Formula; Functional; Remark; Result
GaN/In0.0625Al0.0625Ga0.875N on GaN(0001); HSE06 + spin-orbit coupling; -; "CBM of In0.0625Al0.0625Ga0.875N relative to GaN -0.099 eV; calculated bandgap of GaN 3.223 eV; calculated bandgap of In0.0625Al0.0625Ga0.875N 3.071 eV"
β-Al0.25In0.25Ga1.5O3–β-Al0.5In0.25Ga1.25O3 heterointerface, (010) orientation, at the in-plane lattice constant of β-Ga2O3; a dielectric-dependent hybrid + spin-orbit coupling; -; "CBM of β-Al0.5In0.25Ga1.25O3 relative to β-Al0.25In0.25Ga1.5O3 0.234 eV; calculated bandgap of β-Al0.25In0.25Ga1.5O3 5.016 eV; calculated bandgap of β-Al0.5In0.25Ga1.25O3 5.172 eV"
InAs0.875Sb0.125–ZnTe heterointerface, (110) orientation, at the in-plane lattice constant of InAs; HSE06 + spin-orbit coupling; this method failed a lab check: barrier for electrons; CBM of ZnTe relative to InAs0.875Sb0.125 1.533 eV
CdSe0.4375Te0.5625–Zn0.0625Mg0.9375Te heterointerface, (001) orientation, at the in-plane lattice constant of MgTe; HSE06 + spin-orbit coupling; -; "CBM of Zn0.0625Mg0.9375Te relative to CdSe0.4375Te0.5625 1.313 eV; VBM of CdSe0.4375Te0.5625 relative to Zn0.0625Mg0.9375Te 0.454 eV; calculated bandgap of CdSe0.4375Te0.5625 1.111 eV; calculated bandgap of Zn0.0625Mg0.9375Te 2.877 eV"